Calculated properties

optB88-vdW gives ZrTa2Nb2 (C2/m) (remark: doubtful: it includes the strain energy of another functional's geometry) a formation energy of 0.0 eV/atom.